Crystal & Space group & Case & Functional & Result \\
\hline
In3GaN4 & C2/m, #12 & (001) in-plane biaxial strain of -1.6% & DFT (PBEsol) & longest distance from Ga to its first shell of neighbours 2.255 Å; strain normal to the (001) plane 1.223 % \\
InGaO3 & Cm, #8 & +3% [010] uniaxial strain & DFT (PBEsol) & longest distance from Ga to its first shell of neighbours 2.121 Å; mean transverse strain -0.776 % \\
gallium orthotantalate & Cmc2_1, #36 & (010) in-plane biaxial strain of +1% & DFT (PBE) & longest distance from Ga to its first shell of neighbours 2.059 Å; strain normal to the (010) plane -0.952 % \\
Ga3AlAs4 & Amm2, #38 & -3% [001] uniaxial strain & DFT (PBE) & longest distance from Ga to its first shell of neighbours 2.491 Å; mean transverse strain 0.981 % \\
CoCuGaSb & Pmc2_1, #26 & (001) in-plane biaxial strain of -2% & DFT (PBEsol) & longest distance from Ga to its first shell of neighbours 2.612 Å; strain normal to the (001) plane 2.821 % \\
GaAlO3 & Cm, #8 & -1.5% [001] uniaxial strain & DFT (PBEsol) & longest distance from Ga to its first shell of neighbours 2.043 Å; mean transverse strain 0.500 % \\
Cu4In3GaO8 & P2/m, #10 & under 3 GPa pressure & DFT (PBEsol) & longest distance from Ga to its first shell of neighbours 2.053 Å; change in volume -2.158 % \\
InGaAsP & Cm, #8 & (010) in-plane biaxial strain of -3% & DFT (PBEsol) & longest distance from Ga to its first shell of neighbours 2.486 Å; strain normal to the (010) plane 2.257 % \\
InBiGaAlSb4 & Aem2, #39 & (100) in-plane biaxial strain of -1% & DFT (r2SCAN) & longest distance from Ga to its first shell of neighbours 2.699 Å; strain normal to the (100) plane 1.139 % \\
Ga2Al2GeO8 & C2/m & -1% uniaxial strain along [001] & DFT (PBEsol) & longest distance from Ga to its first shell of neighbours 1.876 Å; mean transverse strain 0.366 % \\
Ni2ZnGa & Pmm2 & - & DFT (PBE) & longest distance from Ga to its first shell of neighbours 2.988 Å \\
InGa2P2As & Imm2, #44 & +1.2% [100] uniaxial strain & DFT (PBEsol) & longest distance from Ga to its first shell of neighbours 2.441 Å; mean transverse strain -0.292 % \\